Task: estimate the PET-OMAD-S (machine-learned potential) result for BaCd2Hg2Sr [Imm2].
Answer: v_t (polycrystal) 1.320 km s⁻¹ and Debye temperature from elastic constants 145.7 K

Task: estimate the GGA-PBEsol result for AgAs3SiSn [P1].
Answer: v_t (polycrystal) 2.178 km s⁻¹ and Debye temperature from elastic constants 250.1 K

Task: estimate the SevenNet-l3i5+D3(BJ) (machine-learned potential) result for Ag4Ba2S5SeSn2Te2 [P1].
Answer: v_t (polycrystal) 1.399 km s⁻¹ and Debye temperature from elastic constants 156.9 K

Q: What does SevenNet-l3i5 (machine-learned potential) give for Ag3Au5Sn8 [C2/m]?
A: The v_t (polycrystal) is 1.196 km s⁻¹ and the Debye temperature from elastic constants is 140.1 K.

Q: What does PET-OMat-S (machine-learned potential) give for RePt3Fe4 [Fmm2] (remark: not the ground state)?
A: The v_t (polycrystal) is 2.646 km s⁻¹ and the Debye temperature from elastic constants is 377.8 K.

Q: What does PET-OMat-S (machine-learned potential) give for La2Y2Zn3Ga [R3m]?
A: The v_t (polycrystal) is 2.102 km s⁻¹ and the Debye temperature from elastic constants is 238.5 K.

Q: What does EAM (force field) give for AuCuPd7 [Cm]?
A: The v_t (polycrystal) is 1.907 km s⁻¹ and the Debye temperature from elastic constants is 261.9 K.

Task: estimate the GGA-PBEsol result for Co3GaTi2 [P-3m1].
Answer: v_t (polycrystal) 3.439 km s⁻¹ and Debye temperature from elastic constants 496.3 K